Computed values

[r²SCAN+rVV10] one Li atom on a free-standing octahedral (1T) HfS₂ monolayer missing one S atom from its upper face, adsorption from the upper side, relaxed (remark: the spin state depends on the k-mesh): Hirshfeld magnetic moment of Li = 0.00 Bohr magnetons, total magnetisation = 1 Bohr magnetons